With PET-MAD-S 1.6+D3(BJ) (machine-learned potential), we obtain for 1T-hafnium diselenide in P$\bar{3}$m1, no. 164 (+0.8% uniaxial strain along [1-100]) (remark: without LO-TO splitting) a highest phonon wavenumber at q = 0 (without LO–TO splitting) of 226 cm⁻¹.
Calculations on Hf2SnSSe5 in Cm with vdW-DF2 yield an incompressibility of 25 GPa.